Simulation summary

We ran DFT (PBEsol) on Ag₂InBS₄ in I4̄ and found that its E_f is -0.37 eV per atom.
We ran mBEEF on Zn₄Se₅O₃ in P4̄3m and found that its E_f is 0.22 eV per atom.
We ran PET-MAD-S 1.6 (machine-learned potential) on RaSr₂S₃ (radium strontium sulfide) in P3̄m1 and found that its E_f is -2.41 eV per atom.
When RaCd2As2 in P-3m1 is calculated with hybrid DFT (HSE06), the E_f is -0.70 eV per atom.
We ran r²SCAN+D3(BJ)-ATM on In4Ga4As3Sb5 in Cm and found that its E_f is -0.25 eV per atom.
We ran rVV10 on FeCo₉ intermetallic in P6̄m2 (remark: doubtful: it includes the strain energy of another functional's geometry) and found that its E_f is 0.03 eV per atom.
We ran WC on Zr2Nb2BiSb in Cmcm (remark: doubtful: it includes the strain energy of another functional's geometry) and found that its E_f is -0.39 eV per atom.
We ran hybrid DFT (HSE06) on ScZr₅Zn₄ intermetallic in P4/mmm (remark: doubtful: it includes the strain energy of another functional's geometry) and found that its E_f is -0.21 eV per atom.
When CuBi intermetallic in Pmma is calculated with r²SCAN+D3(BJ), the E_f is 0.10 eV per atom.
When YWN3 in C2/c is calculated with optPBE-vdW (remark: doubtful: it includes the strain energy of another functional's geometry), the E_f is -1.16 eV per atom.
When Sc₃RhGa₂ intermetallic in P4/mmm is calculated with PET-OMAD-S (machine-learned potential), the E_f is -0.76 eV per atom.
When ScZrZn₂ intermetallic in Fm3̄m is calculated with hybrid DFT (HSE06) (remark: doubtful: it includes the strain energy of another functional's geometry), the E_f is -0.32 eV per atom.